Cd₄AsPAt₂ (I4̄)
functional: PBEsol
longitudinal acoustic velocity (polycrystalline average): 2.829 km/s
speed of sound (shear waves, polycrystal): 1.300 km/s
Debye temperature from elastic constants: 135.9 K

BeMg₃Se₄ (P4̄3m)
functional: r2SCAN
longitudinal acoustic velocity (polycrystalline average): 5.019 km/s
speed of sound (shear waves, polycrystal): 2.589 km/s
Debye temperature from elastic constants: 300.3 K